First-principles data

- CdGeTeO6 (P312), (11-20) surface, 7.6 Å film: PBEsol electron affinity 6.48 eV
- SrCrMn2F8 (Cmmm), (100) surface, 3.5 Å film: HSE06 (remark: not the ground state) electron affinity 3.58 eV
- BaSr3In4P4 (I4mm): SCAN+rVV10 DOS within ~0.4 eV of EF 0.269 states/eV per atom
- Mn2CoZn, film, in (110) orientation,, ≈8 Å thick, Zn → Ge substitution at the outermost Zn sites: HSE12s calculated energy gap 0.00 eV
- Sc2InN (Cmcm, orthorhombic), neutral N vacancy, 32-atom simulation cell: r2SCAN DOS within ~0.4 eV of EF 0.581 states/eV per atom
- MgCu4Bi (F-43m, cubic), Bi-site As, 1 out of 4: HSE06 substitutional energy 0.02 eV
- (10-10) ZrCoC surface (P-62m, hexagonal), 5.1 Å thick layer: HSE12s (remark: doubtful) spin polarisation of the electronic states near the Fermi level 78.44 %
- (100) Ta8W surface (I4/mmm, tetragonal), 9.8 Å thick layer: HSE06 (remark: doubtful: it includes the strain energy of another functional's geometry) surface formation energy 2.63 J m-2
- V5Ru6Si (Cmmm, orthorhombic), neutral vanadium vacancy (next to 8 Ru), 36-atom simulation cell, with respect to the elemental phases: HSE06 (remark: doubtful: it includes the strain energy of another functional's geometry) defect formation enthalpy ΔHf 1.37 eV
- (10-11) AlB2-type titanium diboride surface, 6.1 Å thick layer: PBEsol DOS within ~0.2 eV of EF 0.353 states/eV per atom
- TaIr3Al2 (P4/mmm, tetragonal), Al-site Ni, 1 out of 8: r2SCAN (remark: doubtful) total spin magnetic moment of the cell 1.841 μB
- HgZnSe2 (Pmn21): PBEsol atomic volume 25.5 Å³ per atom